First-principles data

formula; space group; system; theory; remark; result
cubic GaSb; -; V_Ga–V_Sb pair, charge 0, atom: Sb with 4 Ga at 2.62 to 2.69 Å, 4.4 Å from the defect; PBEsol ΔSCF on r2SCAN geometries; "such values missed their lab check, which had only other elements; one k-point can split like atoms by about 0.3 eV"; change in antimony 3d binding energy from its perfect-crystal value 0.20 eV
rutile GeO2; P42/mnm; Al on Ge's site next to Sb on Ge's site, charge 0, atom: Sb with 6 O at 1.93 to 1.97 Å, part of the defect; r2SCAN ΔSCF; such values missed their lab check, which had only other elements; "Sb 3d core-level shift with respect to Sb_Ge in the +1 charge state -0.44 eV; initial-state contribution to the Sb 3d core-level shift relative to substitutional Sb on the Ge site in charge state +1 -0.46 eV; final-state screening term in ΔEB(Sb 3d) relative to Sb_Ge(q = +1) 0.02 eV"